DFT results

Task: estimate the HSE06 result for near-interfacial H_i defect in an a-HfO<sub>2</sub>/a-In<sub>3</sub>GaZn<sub>2</sub>O<sub>8</sub> stack (distance to interface 2 = 3.6 Å, in a-In<sub>3</sub>GaZn<sub>2</sub>O<sub>8</sub>, CN(O) = 1 at q = +1, CN(Ga) = 1 and CN(In) = 1 at q = -1) (remark: one site in one model; shallow levels aren't counted).
Answer: stable charge state q for any E<sub>F</sub> in the a-In<sub>3</sub>GaZn<sub>2</sub>O<sub>8</sub> gap 1 e

Q: What does r²SCAN give for defect complex V_O + 2 F near the heterointerface of an amorphous Al<sub>2</sub>O<sub>3</sub> film on amorphous In<sub>3</sub>GaZn<sub>2</sub>O<sub>8</sub> (in the amorphous In<sub>3</sub>GaZn<sub>2</sub>O<sub>8</sub>, 2.6 Å away from interface 1) (remark: one site in one model; shallow levels aren't counted)?
A: The stable charge state q for any E<sub>F</sub> in the a-In<sub>3</sub>GaZn<sub>2</sub>O<sub>8</sub> gap is 0.00 e.